Calculated properties

Q: What does WC give for HfVO4 (space group P21/c, No. 14) (remark: doubtful: it includes the strain energy of another functional's geometry)?
A: The formation energy from the elements is -3.01 eV per atom.

Q: What does GGA-PBEsol give for NiRu (space group R-3m)?
A: The formation energy from the elements is 0.14 eV per atom.

Q: What does MS2 give for InAlO3 (space group I4/mcm, No. 140) (remark: doubtful: it includes the strain energy of another functional's geometry)?
A: The formation energy from the elements is -2.32 eV per atom.

Q: What does optB88-vdW give for MoIr (space group P-3m1) (remark: doubtful: it includes the strain energy of another functional's geometry)?
A: The formation energy from the elements is 0.11 eV per atom.

Task: estimate the SevenNet-0 (machine-learned potential) result for ZrMo3N4 (space group P-3m1, No. 164).
Answer: formation energy from the elements -0.67 eV per atom

Task: estimate the PET-OMat-S (machine-learned potential) result for MgGeN2 (space group P-6m2, No. 187).
Answer: formation energy from the elements -0.18 eV per atom

Q: What does PW91 give for PtRh2Al3 (space group Cmmm, No. 65) (remark: doubtful: it includes the strain energy of another functional's geometry)?
A: The formation energy from the elements is -1.03 eV per atom.

Q: What does GGA-PBEsol give for Nb2SiN (space group P4/mmm, No. 123)?
A: The formation energy from the elements is -0.36 eV per atom.

Q: What does GGA-PBE give for LiCoPO4 (space group R-3, No. 148) (remark: doubtful: it includes the strain energy of another functional's geometry)?
A: The formation energy from the elements is -1.83 eV per atom.

Task: estimate the r²SCAN result for Cr3MnGaAl (space group P4mm, No. 99).
Answer: formation energy from the elements 0.07 eV per atom

Q: What does revPBE give for H2PbRu2As2O10 (space group C2/m, No. 12) (remark: not the ground state; doubtful: it includes the strain energy of another functional's geometry)?
A: The formation energy from the elements is -0.88 eV per atom.

Task: estimate the PET-OMAD-S (machine-learned potential) result for LuAu2In (space group Fm-3m).
Answer: formation energy from the elements -0.64 eV per atom

Q: What does PET-OMat-S (machine-learned potential) give for NaAu5 (space group P6/mmm, No. 191)?
A: The formation energy from the elements is -0.23 eV per atom.

Q: What does DFT-LDA give for BaSrHgAs2 (space group P3m1, No. 156) (remark: doubtful: it includes the strain energy of another functional's geometry)?
A: The formation energy from the elements is -0.96 eV per atom.

Task: estimate the GGA-PBEsol result for Ru5Rh (space group P-6m2).
Answer: formation energy from the elements 0.00 eV per atom

Task: estimate the PET-MAD-S 1.6 (machine-learned potential) result for GaAl2 (space group Cmcm).
Answer: formation energy from the elements 0.06 eV per atom

Q: What does GGA-PBEsol give for KSn3P3 (space group Pnma, No. 62) (remark: doubtful: it includes the strain energy of another functional's geometry)?
A: The formation energy from the elements is -0.18 eV per atom.

Task: estimate the GGA-PBEsol result for KTaS3 (space group R3c).
Answer: formation energy from the elements -1.04 eV per atom

Task: estimate the revPBE result for Rb4SnS4 (space group P-43m, No. 215).
Answer: formation energy from the elements -0.92 eV per atom

Q: What does revTPSS give for SbFeO3 (space group R3m, No. 160)?
A: The formation energy from the elements is -1.25 eV per atom.

Task: estimate the optB88-vdW result for Ge2SeCTe5 (space group P3m1, No. 156) (remark: doubtful: it includes the strain energy of another functional's geometry).
Answer: formation energy from the elements 0.45 eV per atom

Q: What does GGA-PBEsol give for Y2O3 (space group R-3c, No. 167) (remark: doubtful: it includes the strain energy of another functional's geometry)?
A: The formation energy from the elements is -3.60 eV per atom.
When Y2O3 (Ia-3) is measured, the formation enthalpy is -1905.3 kJ/mol (298 K).

Q: What does DFT-LDA give for GaB5N4P2 (space group P3m1, No. 156)?
A: The formation energy from the elements is -0.26 eV per atom.

Q: What does rev-vdW-DF2 give for Ge2Sb2Se5 (space group P-3m1, No. 164)?
A: The formation energy from the elements is -0.26 eV per atom.

Q: What does GGA-PBE give for ordered Hf0.5Ti0.5Ge (space group Cmmm, No. 65)?
A: The formation energy from the elements is -0.45 eV per atom.

Task: estimate the PBE+U result for CsCoAsO4 (space group Pna21).
Answer: formation energy from the elements -1.83 eV per atom

Task: estimate the GGA-PBEsol result for Y2Sc2GaN5 (space group I4/mmm, No. 139) (remark: doubtful: it includes the strain energy of another functional's geometry).
Answer: formation energy from the elements -1.55 eV per atom

Q: What does DFT-LDA give for PVSe2Te2 (space group P2/m, No. 10) (remark: doubtful: it includes the strain energy of another functional's geometry)?
A: The formation energy from the elements is -0.24 eV per atom.

Q: What does vdW-DF2 give for ordered Mg0.5Hg0.5I2 (space group P-4m2, No. 115)?
A: The formation energy from the elements is -1.08 eV per atom.

Task: estimate the SevenNet-0 (machine-learned potential) result for Ti3CoPd2Ge3 (space group Amm2, No. 38).
Answer: formation energy from the elements -0.71 eV per atom

Q: What does GGA-PBE give for CuCo2Ni (space group Pmm2, No. 25)?
A: The formation energy from the elements is 0.09 eV per atom.

Task: estimate the SevenNet-l3i5 (machine-learned potential) result for Ge2ZrTiO6 (space group I4mm, No. 107).
Answer: formation energy from the elements -2.19 eV per atom